RbMgCrCl6 (P312, no. 149) was studied in M08-HX, where its theoretical band gap equals 7.02 eV. Mg2Ga (P-62m, no. 189) was studied in r2SCAN, where its density equals 3.351 g/cm³, its average nearest-neighbor distance ⟨d_NN⟩ equals 2.828 Å, its unit cell dimension a equals 7.749 Å, its lattice constant c equals 3.383 Å and its minimum distance from Ga to any other atom equals 2.744 Å. In the lab, Mg2Ga (P-62c) shows a density of 3.25 g/cm³ (single crystal, X-ray density). Within PBEsol, Na2ThAs2 (P-3m1, no. 164) (remark: without LO-TO splitting) is found to have a highest-frequency Γ mode without LO–TO splitting of 197 1/cm. Within r²SCAN+D3(BJ), C4H7N3Se2 (P21/c) (remark: doubtful: the cells may differ in a second way, such as a distortion that only some of them made, so their differences needn't come from the stated change) is found to have a CBM effective mass of 0.57 m_0. NdNi4Cu (Cmmm) (+1.5% biaxial strain in the (001) plane) was studied in PBEsol, where its maximum spin magnetic moment on a single atom equals 2.946 μB and its average of the two in-plane principal stresses (tension taken as positive) equals 3.895 GPa. InSc4N5 (I4/m, no. 87) (under biaxial strain of +0.75% in the (001) plane) was studied in PET-OMat-S (machine-learned potential), where its cell volume per atom equals 11.9 Å³ per atom. Cd3GeTe4 (Pm-3m, no. 221) was studied in HSE06, where its ν (Hill average) equals 0.294, its isotropic aggregate V_P equals 3.554 km/s, its v_t (polycrystal) equals 1.921 km/s and its θ_D from elastic constants equals 211.2 K. Mn3Sn (Pm-3n, no. 223) (with the lattice vectors of V3Sn) was studied in PBEsol (remark: doubtful: two programs disagree under PBEsol), where its average DOS within approximately ±0.2 eV of the Fermi level equals 1.948 states/eV per atom. Within SevenNet-l3i5 (machine-learned potential), Ru3Cu7 (Cm, no. 8) is found to have a VRH shear modulus G of 36.92 GPa, a Young's modulus (Voigt–Reuss–Hill average) of 102.9 GPa, a ν (Hill average) of 0.393, an isotropic aggregate V_P of 4.629 km/s, a v_t (polycrystal) of 1.942 km/s and a θ_D from elastic constants of 280.4 K. Within r2SCAN, CdInGaGeN4 (I-4) (-1% uniaxial strain along [100]) is found to have a hole conductivity effective mass (directional harmonic mean) of 0.274 m_0, a strain energy of 0.590 meV per atom and a uniaxial stress (tension positive) of -1.310 GPa. Within PBEsol, Co2SiGe (P21, no. 4) (with the lattice vectors of Ru2SiGe) is found to have a bulk modulus B_0 of 41 GPa. V4IrNi3 (R-3m, no. 166) (at 6 GPa) was studied in PBEsol, where its average DOS within approximately ±0.2 eV of the Fermi level equals 1.174 states/eV per atom, its spin polarization ratio near the Fermi energy equals -15.99 % and its maximum spin magnetic moment on a single atom equals 0.379 μB. Mg2Zn3S2Se3 (Imm2, no. 44) (under biaxial strain of +2% in the (010) plane, other dimensions fixed) was studied in vdW-DF2, where its hole conductivity effective mass (directional harmonic mean) equals 0.429 m_0. Within HSE06, SrCa5Ir2O12 (P1, no. 1) is found to have a maximum spin magnetic moment on a single atom of 1.701 μB. BaTa7O9 (P4/mmm, no. 123) was studied in OFR2, where its average DOS within approximately ±0.4 eV of the Fermi level equals 0.208 states/eV per atom. Within HSE06, Ni10HgAu (C2/m, no. 12) ([010]–[100] shear strain: +6.75%) (remark: doubtful: the cell isn't fully relaxed) is found to have a theoretical band gap of 0.00 eV. Within PBEsol, Fe2Si (P-3m1, no. 164) (-1.6% uniaxial strain parallel to [0001]) is found to have a mean transverse strain ε_trans of 0.369 %. Sc2Ti2BiSb (Cmmm, no. 65) was studied in SG4, where its heat of formation equals -0.63 eV/atom. Pb3HgS4 (P-43m, no. 215) was studied in r2SCAN (remark: doubtful: the gap is so narrow that the bands may be inverted), where its hole conductivity effective mass (directional harmonic mean) equals 0.825 m_0. Y2Sn (P4/nmm) was studied in PBEsol, where its VRH shear modulus G equals 37.61 GPa, its Young's modulus (Voigt–Reuss–Hill average) equals 93.71 GPa, its elastic stiffness coefficient c11 equals 92.40 GPa, its elastic stiffness coefficient c12 equals 45.20 GPa, its elastic stiffness coefficient c13 equals 34.85 GPa and its elastic stiffness coefficient c33 equals 145.1 GPa. C28H16S2 (P21/c, no. 14) (at 3 GPa) was studied in PET-OMAD-S+D3(BJ) (machine-learned potential) (remark: without LO-TO splitting), where its highest-frequency Γ mode without LO–TO splitting equals 3174 1/cm. Within N12, C6H5N3OSe (P21) (at 6 GPa) is found to have a CBM effective mass of 3.90 m_0. NiAuAgIn (F-43m, no. 216) was studied in r2SCAN, where its theoretical band gap equals 0.00 eV. Pb4Sb6S13 (P1) (at 0.5 GPa) was studied in r²SCAN+rVV10, where its d_max from Sb to its first coordination shell equals 3.378 Å and its (V − V_0)/V_0 equals -1.382 %. Within HSE06, MnFeCu2Te4 (P-42m, no. 111) is found to have a maximum spin magnetic moment on a single atom of 4.232 μB. Within PBEsol+SOC, TiSi3VC5 (P3m1, no. 156) (with the lattice vectors of TiSi3TaC5) is found to have a theoretical band gap of 0.00 eV. Within MACE-MPA-0 (machine-learned potential), NaCl-type NpBi (remark: doubtful: the cell is unstable against strain in DFT) is found to have a VRH shear modulus G of 29.16 GPa, a Young's modulus (Voigt–Reuss–Hill average) of 73.48 GPa, an elastic stiffness coefficient c11 of 135.7 GPa, an elastic stiffness coefficient c12 of 8.66 GPa, an elastic stiffness coefficient c44 of 16.27 GPa and a ν (Hill average) of 0.260. Ba2YAgO4 (P4/mmm, no. 123) was studied in HSE06, where its cell volume per atom equals 20.1 Å³ per atom. MgSc2Sn2 (P4/mbm, no. 127) (with the lattice vectors of MgSc2Ge2) was studied in r2SCAN, where its average DOS within approximately ±0.2 eV of the Fermi level equals 0.349 states/eV per atom. Within rSCAN, Ta5AlC2 (P-6m2, no. 187) is found to have an average DOS within approximately ±0.2 eV of the Fermi level of 0.519 states/eV per atom. Within r2SCAN, Mg4Sn3GeN8 (P1, no. 1) is found to have a hole conductivity effective mass (directional harmonic mean) of 0.534 m_0. LiCuAg3Zn4 (Imm2, no. 44) (under biaxial strain of +1% in the (010) plane) was studied in HISS, where its theoretical band gap equals 0.00 eV.